Compound  Symmetry  measured  Method  Result
HfPdZn2  F-43m  -  r²SCAN  calculated band gap 0.00 eV
Nb₄Ba₅O₁₅  P3̄m1, No. 164  band gap 3.85 eV (layered perovskite)  PBEsol+U  calculated widest band gap in the vicinity of the Fermi level 2.759 eV; calculated energy of the lowest unoccupied state relative to the highest occupied state 2.759 eV